Simulation summary

## CH3CH(CH3)NC(CH3)NC(CH3)2O* fragmentation step giving CH3CH(CH3)NC(CH3)N* + CH3C(CH3)O* on an Cu(111) slab
r2SCAN+rVV10//rev-vdW-DF2 results
remark: not checked against measurements
reaction energy at infinite separation of the adsorbed species: 0.41 eV

## H-covered Si(001)-2×1, reaction Si2H6(g) + H* → SiH3* + SiH4(g) (exchange with a surface group; the molecule's Si atom gives one of its own H atoms to the leaving group, and takes the surface's) at a surface Ge atom next to Si, surface supercell of 2.36 nm²
transition-state theory on HSE06-D3(BJ)//r2SCAN+rVV10 results
remark: not checked against measurements; a higher saddle may lie on the way
log10 of the surface reaction rate constant in s⁻¹, starting from the adsorbed state, at 800 °C: 4.2
log10 of the surface reaction rate constant in s⁻¹, starting from the adsorbed state, at 1000 °C: 5.6

## zincblende GaN with 18.8% Si and 6.25% charge-compensating vacancies on the cation sublattice, cell and ions relaxed to zero stress, single Ga36Si9N48 SQS cell
r2SCAN+rVV10 results
Ga effective coordination number: 3.9
average bond distance of Ga to its bonded neighbors: 1.934 Å
Si effective coordination number: 3.8
average bond distance of Si to its bonded neighbors: 1.756 Å
N effective coordination number: 3.6
average bond distance of N to its bonded neighbors: 1.883 Å

## the aqueous equilibrium [Si(C3H3O4)(OH)3(H2O)] + C3H4O4 ⇌ [Si(C3H2O4)(C3H3O4)(OH)(H2O)2] + H2O, ligand, in any protonation state: malonate
r2SCAN-D4/SMD//B3LYP-D4 with 12 explicit outer waters results
remark: not checked against measurements, and ωB97M-V/SMD's mean absolute error on binding constants is 1.8 log units
decimal logarithm of the equilibrium constant K at 25 °C: -1.9

## aqueous cleavage of the Si-O bond of Si(OSi(OH)3)2(OH)-OSi(OH)3 (a cluster model of SiO2) by OH⁻, associative attack at 1 molar etchant, with 3 more water molecules included explicitly
r2SCAN-D4/SMD//B3LYP-D4 results
remark: this method missed its lab check
ΔGRC relative to isolated reactants (T = 25 °C): -56.9 kJ/mol
G(first intermediate, adduct) − G(separated reactants) at 25 °C: 12.1 kJ/mol
G(INT2, adduct) − G(separated reactants) at 25 °C: -3.6 kJ/mol
TS3 free energy vs. free reactants (Si-O bond rupture, 25 °C): 13.7 kJ/mol
relative Gibbs energy of the post-reaction complex (25 °C, separated reactants as zero): -36.4 kJ/mol

## P-4m2 Si3Ge with 7.5×10²⁰ C atoms/cm³ occupying 2.08% of the Si positions, ordered alloy, periodic array of neutral dopants, site beside 4 Si, at the undoped r2SCAN lattice, site symmetry -42m, no spin-orbit coupling
TASK on r2SCAN geometries results
remark: the same calculation in HSE06 missed its lab check; another form is close in energy, and other methods may prefer it
calculated ΔEg on doping (host-like band edges): -0.014 eV

## polar orthorhombic (Pca21) HfO2 with Ca on 3.12% of the cation sites and compensating vacancies on 1.56% of the O sites, clamped to the polar phase's (001) plane at +2% biaxial strain, in its own lowest orientation, one quasi-random Hf31CaO63 cell
r2SCAN+rVV10 results
remark: not checked against measurements
film energy relative to the polar orthorhombic phase (Pca2_1) film: -16.1 meV per formula unit

## dimer-reconstructed Si(100)-(2×1) surface with each dimer atom capped by one H, etch step (*Si)2(*SiH)GeF + HF(g) → (*Si)(*SiH)GeF2 + *SiH (HF breaking the Ge-Si back bond; Ge in place of the reacting Si atom), cell area 1.18 nm²
transition-state theory on ωB97M-V//r2SCAN+rVV10 with a CCSD(T) cluster correction results
remark: r2SCAN+rVV10 missed its lab check on barriers
log10 of the reaction rate per free site (s⁻¹) from the gas at 1 Torr and 25 °C: -24.9
log10 of the reaction rate per free site (s⁻¹) from the gas at 1 Torr and 250 °C: -12.9
log10 of the reaction rate per free site (s⁻¹) from the gas at 1 Torr and 600 °C: -6.4
log10 of the surface reaction rate constant in s⁻¹ at 25 °C, from the adsorbed state: -22.8
log10 of the surface reaction rate constant in s⁻¹ at 250 °C, from the adsorbed state: -7.6
log10 of the surface reaction rate constant in s⁻¹ at 600 °C, from the adsorbed state: 0.5

## Ge, Hg(Ge), spin state with total moment 1 μB for defect charge -1 and 0 μB for defect charge -2
HSE06 + one-dimensional multiphonon theory results
remark: the carrier changes its orbital on the way; other routes probably dominate; such values missed their lab check badly, and real capture can be far faster
direct multiphonon-emission cross section for conduction-band electron capture at 300 K, q = -1: 2.7e-24 cm²
direct multiphonon-emission cross section for conduction-band electron capture at 450 K, q = -1: 1.8e-22 cm²
electron capture coefficient Cn at 300 K by direct multiphonon capture, initial charge state -1: 6.8e-17 cm³/s

## W(OH)Cl4* → WOCl4* + H* on W(110)
rev-vdW-DF2 results
remark: this method missed its lab check
forward barrier Ea,fwd, referenced to the adsorbed reactant: 0.73 eV

## SiFI_ads → SiI_ads + F_ads on silicon-terminated NbSi2(10-12)
harmonic transition-state theory on r2SCAN+rVV10//rev-vdW-DF2 results
remark: the same calculation in rev-vdW-DF2 missed its lab check on barriers; a pose with a barely broken bond is lower; the surface itself rearranges
log10 of the reverse reaction rate per site in s⁻¹ at unit coverages and 300 °C: 4.2

## adsorbed SiH4 on tetragonal MoSi2(112) (Si termination, 14.5 F/nm² preadsorbed), A = 1.24 nm²
rev-vdW-DF2 results
remark: this method missed its lab check on clean surfaces; the surface itself rearranges; the layer has a lower arrangement that the search missed; may include a further rebuilding of the surface
energy of adsorption (negative = exothermic): -0.31 eV
ΔE_ads relative to the clean surface (positive = weaker adsorption): -0.08 eV

## a-Ga-Zn-O (cation ratio Ga:Zn = 5:1), O atom (bonded to 2 Ga and 2 Zn; 3.01 Å from the defect) at interstitial H (charge +1; as a hydroxyl; nearest metals Zn at 2.4 Å, Ga at 2.6 Å, Ga at 2.6 Å, Zn at 2.8 Å and Zn at 2.8 Å)
LAK on r2SCAN geometries results
remark: such values missed their lab check; a learned potential made the glass
¹⁷O quadrupolar coupling constant C_Q: -2.48 MHz

## cubic C in Fd-3m, No. 227, Mo(C), spin state with total moment 1 μB for defect charge +1 and 2 μB for defect charge 0
DD-r2SCAN results
(1+/0) thermodynamic transition level above the valence band edge: 0.80 eV
(1+/0) thermodynamic transition level below the conduction band edge: 4.79 eV

## alpha-MoTe2, Hf(Mo)
HSE06 hybrid DFT results
no-phonon line energy for hole trapping by the defect in charge state -2: 0.68 eV
lattice relaxation energy for hole capture by the -2 charge state: 0.07 eV
emission maximum assuming radiative hole capture by a center of charge -2: 0.62 eV
emission FWHM at 300 K for hole capture in charge state -2: 0.14 eV

## a vacancy of Se in free-standing monolayer PdSe2 (pentagonal)
r2SCAN+rVV10 + spin-orbit coupling results
remark: such values missed their lab check
(1+/0) thermodynamic transition level above the valence band edge: -0.29 eV
(1+/0) thermodynamic transition level below the conduction band edge: 1.89 eV
ε(+1/0) vs. vacuum: -5.90 eV
(0/1-) thermodynamic transition level above the valence band edge: 1.53 eV
(0/1-) thermodynamic transition level below the conduction band edge: 0.07 eV
ε(0/-1) vs. vacuum: -4.08 eV

## gas-phase reaction CH3CH(CH3)NCHCHO → CH3CHCH2 + NHCHCHO
r2SCAN+rVV10//PBE0-D3(BJ) results
remark: not checked against measurements
298 K enthalpy of reaction: 106.1 kJ/mol

## gas-phase reaction AlH(N(CH3)2)2 → AlH(N(CH3)2) + N(CH3)2
a collision-limit estimate on PBE0-D3(BJ) with Lindemann falloff results
remark: not checked against measurements
log10 of the upper limit to the rate constant in s⁻¹ at 300 °C in 100 Pa of N2: -13.0

## Rb in Im-3m, r2SCAN structure
PBEsol + Boltzmann transport with a constant relaxation time results
remark: the same calculation in r2SCAN missed its lab check on Hall coefficients for a constant mean free path
low-field ordinary Hall constant at 295 K (positive if hole-like): -5.88 ×10⁻¹⁰ m³/C

## amorphous Si3N4 bearing 4.3 NH2 groups and 4.3 NH groups per square nanometer, O atom (in CO; bonded to C) of reacted CO (inserted into a surface Si-N bond), coverage = 0.86/nm2
HSE06 ΔSCF on r2SCAN+rVV10 geometries results
remark: not checked against measurements; one small patch, and a learned potential made the glass; the surface is metastable, as it has a lower form; other products may be lower
O 1s binding energy shift relative to O bonded to C in gas-phase CO: -7.80 eV

## elementary step acac* + O* → CH3C(O)CHC(CH2)O* + OH* on the (111) surface of rhodium, acac: acetylacetonate
optB88-vdW//rev-vdW-DF2 results
remark: not checked against measurements
reaction energy at infinite separation of the adsorbed species: 0.01 eV

## S in place of one Mo atom 1.4 Å below the Mo(100) surface, S relaxes off the site
rev-vdW-DF2 results
remark: metastable, as a structure with a displaced host atom lies over 1 eV lower
vertical position of S above the clean surface's outermost atoms: -0.91 Å
S displacement from the ideal lattice site: 0.80 Å
shortest d(S–Mo): 2.37 Å
S Bader charge: -0.98 e
Δr_max (host atoms): 0.48 Å

## [SeO4]2− in water, tetrahedral shape, 2S + 1 = 1
B3LYP-D4/C-PCM with no outer waters results
zero-point energy (ZPE): 29.2 kJ/mol
harmonic vibrational frequency for symmetric stretching of the bonds to selenium: 792 cm⁻¹
coordination number of Se: 4

## monoclinic Al3YN4 in Cm, No. 8, C(i), alloy with ordered site occupancies, growth conditions best suited to forming the defect, μ_C − μ_C(elemental) = 0 eV
r2SCAN with HSE06 band edges results
remark: a lower state may be missing; an unsure finite-size correction; not checked against measurements
defect formation energy at the valence band maximum (q = +4): -2.58 eV
defect formation energy at the valence band maximum (q = +3): -0.94 eV

## O vacancy occupied by two H in amorphous In-Ga-Zn oxide with In:Ga:Zn = 1:1:2, site average
r2SCAN + transition-state theory results
remark: a learned potential made the glass; not checked against measurements; in r2SCAN it would probably ionise first at some sites
log10 of the lowest-barrier hop rate per second, two H on metals → H2, charge 0, 100 °C: -1.1
log10 of the lowest-barrier hop rate per second, two H on metals → H2, charge 0, 250 °C: 3.0
log10 of the lowest-barrier hop rate per second, two H on metals → H2, charge 0, 400 °C: 5.3

## ScBr on the Al/Sc-terminated (111) surface of Al3Sc
rev-vdW-DF2 results
shortest Sc-Al distance (adsorbate Sc, surface Al): 2.73 Å
nearest-neighbor distance from adsorbate Sc to surface Sc: 3.48 Å
shortest Br-Sc distance (adsorbate Br, surface Sc): 2.85 Å
Sc-Br bond length of the adsorbed species: 2.55 Å

## gaseous TiF4(AsH3)⁻, doublet, anion of: (arsine)tetrafluorotitanium
ωB97X-D3(BJ) results
Hirshfeld partial charge on titanium: 0.45 e
lowest F Hirshfeld atomic charge: -0.35 e
most positive stockholder (Hirshfeld) charge of any F atom: -0.33 e
Hirshfeld charge on the arsine ligand: -0.05 e
Hirshfeld spin density on Ti: 0.91
Hirshfeld spin population ρ_spin of each F: 0.02

## a-HfO2 with a surface OH coverage of 6.7 per nm², reaction O-H* + Hf(MeCp)2Me2 → O-Hf(MeCp)Me2* + MeCpH (Hf(MeCp)2Me2 = dimethylbis(methylcyclopentadienyl)hafnium) at a full inhibitor layer of acetic acid (bound by AcOH + OH* → C2H3O2* + H2O; 6.7 per nm²), less one molecule per cell,, supercell area of 1.19 nm²
ωB97M-V//r2SCAN+rVV10 results
remark: not checked against measurements; a surface atom is drawn up, over an unknown barrier; one patch of a glass that a learned potential made
reaction energy before product desorption, relative to the separated reactants: -0.03 eV
energy of the separated products relative to the separated reactants: 0.24 eV

## the gas-phase dissociation MoO2Cl2(py) → MoO2Cl(py) + Cl, py: pyridine
r2SCAN-D4//ωB97X-D3(BJ) results
remark: not checked against measurements
bond dissociation energy at 0 K: 3.45 eV

## pristine AlN (10-10) facet, surface Al atom (bonded to 3 N, and to Cl of the adsorbate; 0.1 Å below the adsorbate-free surface's top heavy atom) beside intact adsorbed SiMe3Cl, coverage = 1.08/nm2
r2SCAN on r2SCAN+rVV10 geometries results
remark: at best metastable, as a reacted form is lower
Bader charge on Al in the ground state: 2.38 e
Bader atomic charge q(Al) in the core-hole final state, hole charge counted: 2.61 e

## AlCl3(ads) → AlCl2(ads) + Cl(ads) on RhAl(110) with mixed Al/Rh termination
harmonic transition-state theory on r2SCAN+rVV10//rev-vdW-DF2 results
remark: the same calculation in rev-vdW-DF2 missed its lab check on barriers; it probably has a faster way to split
log₁₀ of the forward rate constant kf (s⁻¹) at 200 °C: 13.0
log₁₀ of the forward rate constant kf (s⁻¹) at 300 °C: 13.1
log₁₀ of the forward rate constant kf (s⁻¹) at 400 °C: 13.1
log10 of the reverse reaction rate per site in s⁻¹ at unit coverages and 300 °C: 11.2
base-10 logarithm of the reactive sticking coefficient at 300 °C: 0.0

## W(110)/a-SiO2/W(110) (+1.8 O/nm²), O atom (bonded to 2 Si at 1.62 to 1.64 Å with an angle of 130°; 4.7 Å into the amorphous SiO2 from the electrode's outer plane) in a stack
PBEsol ΔSCF on r2SCAN geometries results
remark: atoms' shifts narrowly missed their lab check; one small model of the interface; the stack has a lower, rebuilt form; the oxide's binding energies are probably too high
O 1s XPS peak position in binding energy (EF = 0, calibrated to one measured peak): 532.71 eV